When Fe3AlSi5 (131) [Cmm2] is calculated with DFT (r2SCAN) (remark: on the Si side of (131), next to Si), the barrier to splitting gaseous NH3 in r2SCAN is 0.08 eV, the barrier to splitting adsorbed NH3 in r2SCAN is 0.94 eV, the transition-state energy for splitting NH3 in r2SCAN is 0.08 eV and the energy of NH3's fragments side by side in r2SCAN is -0.96 eV.
When Sm2HfN3 (010) [Fddd] is calculated with DFT (r2SCAN) (remark: on (010), with the saddle 0.32 eV below the gas), the barrier to splitting gaseous NH3 in r2SCAN is 0.00 eV.
When Pr2TbTaN4 (20-1) [C2/c] is calculated with DFT (r2SCAN) (remark: on (20−1), with the saddle 0.32 eV below the gas), the barrier to splitting gaseous NH3 in r2SCAN is 0.00 eV.
When Eu4MgC3P2 (010) [Pnma] is calculated with DFT (r2SCAN) (remark: on (010), with the saddle 0.48 eV below the gas), the barrier to splitting gaseous NH3 in r2SCAN is 0.00 eV.
When La4Sn2NF (120) [Pmn2_1] is calculated with DFT (r2SCAN) (remark: on (120), with the saddle 0.32 eV below the gas), the barrier to splitting gaseous NH3 in r2SCAN is 0.00 eV.
We ran DFT (r2SCAN) on Na2Ba9Sn3O4 (010) [Cmmm] (remark: on (010), with the saddle 0.52 eV below the gas) and found that its barrier to splitting gaseous NH3 in r2SCAN is 0.00 eV.
When the (001) surface of BaSrGe [Pnma] is calculated with DFT (r2SCAN) (remark: on (001), with the saddle 0.06 eV below the gas), the barrier to splitting gaseous NH3 in r2SCAN is 0.00 eV.
We ran DFT (r2SCAN) on the (010) surface of TaB [Cmcm] (remark: on (010), with the saddle 0.94 eV below the gas) and found that its barrier to splitting gaseous NH3 in r2SCAN is 0.00 eV.
When the (10-1) surface of Ca2ZnGa [P21/m] is calculated with DFT (r2SCAN) (remark: on (10−1), N next to Ca, H to Ca and Zn), the barrier to splitting gaseous NH3 in r2SCAN is 0.04 eV, the barrier to splitting adsorbed NH3 in r2SCAN is 0.81 eV, the transition-state energy for splitting NH3 in r2SCAN is 0.04 eV and the energy of NH3's fragments side by side in r2SCAN is -1.62 eV.
We ran DFT (r2SCAN) on YCu6Ga6 (010) [Immm] (remark: on the YGa4 side of (010), nearest to Ga and Y) and found that its barrier to splitting gaseous NH3 in r2SCAN is 0.15 eV, its barrier to splitting adsorbed NH3 in r2SCAN is 1.28 eV, its transition-state energy for splitting NH3 in r2SCAN is 0.15 eV and its energy of NH3's fragments side by side in r2SCAN is -0.26 eV.
When LaZr3C2N2 (01-18) [R-3m] is calculated with DFT (r2SCAN) (remark: on (01−18), with the saddle 0.39 eV below the gas), the barrier to splitting gaseous NH3 in r2SCAN is 0.00 eV.
We ran DFT (r2SCAN) on Sc2CO (100) [Fd-3m] (remark: on (100), with the saddle 0.32 eV below the gas) and found that its barrier to splitting gaseous NH3 in r2SCAN is 0.00 eV.
We ran DFT (r2SCAN) on the (10-10) surface of K7AsTeS [P63mc] (remark: on (10−10), N next to K, H to As and K) and found that its barrier to splitting gaseous NH3 in r2SCAN is 0.21 eV, its barrier to splitting adsorbed NH3 in r2SCAN is 0.78 eV and its transition-state energy for splitting NH3 in r2SCAN is 0.21 eV.
We ran DFT (r2SCAN) on Ba4As2Te (100) [I-42d] (remark: on (100), N next to Ba, H to As and Ba) and found that its barrier to splitting gaseous NH3 in r2SCAN is 0.03 eV, its barrier to splitting adsorbed NH3 in r2SCAN is 0.78 eV, its transition-state energy for splitting NH3 in r2SCAN is 0.03 eV and its energy of NH3's fragments side by side in r2SCAN is -0.35 eV.
When the (10-14) surface of CaTaN2 [R-3m] is calculated with DFT (r2SCAN) (remark: on (10−14), with the saddle 0.14 eV below the gas), the barrier to splitting gaseous NH3 in r2SCAN is 0.00 eV.